Simulation summary

HgAl2Te4 (I-4) / r2SCAN+rVV10 / shear modulus of elasticity 18 GPa / E 47 GPa
CaZnAl₃ intermetallic (I4mm) / r²SCAN / shear modulus of elasticity 53 GPa / E 126 GPa
MnCo₂Ga₄ intermetallic (P4/mmm) / r²SCAN / shear modulus of elasticity 67 GPa / E 166 GPa
Zr2TaGe2 (P4/mbm) / r²SCAN / shear modulus of elasticity 101 GPa / E 248 GPa
Ni2Ir (Immm) / r2SCAN+rVV10 / shear modulus of elasticity 122 GPa / E 317 GPa
Bi3In3S8 (R-3m) / r2SCAN+rVV10 / shear modulus of elasticity 10 GPa / E 29 GPa
RbY₃Pt₈ intermetallic (R3m) / GGA-PBEsol / shear modulus of elasticity 64 GPa / E 170 GPa
Ni3Fe4(PO4)6 (P-1) / r2SCAN+U / shear modulus of elasticity 61 GPa / E 156 GPa
Mg₂IrSn intermetallic (P6₃/mmc) / GGA-PBEsol / shear modulus of elasticity 47 GPa / E 122 GPa
Al₂GeS (I4̄2d) / r2SCAN+rVV10 / shear modulus of elasticity 38 GPa / E 96 GPa
La3Pd6Al2 (Im-3m) / r²SCAN / shear modulus of elasticity 37 GPa / E 97 GPa
Cu3Au-type MgPt₃ / r²SCAN / shear modulus of elasticity 85 GPa / E 224 GPa
SrAgTeF (P4/nmm) / r²SCAN / shear modulus of elasticity 23 GPa / E 60 GPa
lithium lead indium oxide (LiPbInO₄) (P4₃22) / r2SCAN+rVV10 / shear modulus of elasticity 51 GPa / E 130 GPa
lanthanum nickel boride (La₂Ni₅B₄) (C2/m) / r²SCAN / shear modulus of elasticity 69 GPa / E 180 GPa
Ti₈C₃N₂ (R3̄m) / r²SCAN / shear modulus of elasticity 110 GPa / E 276 GPa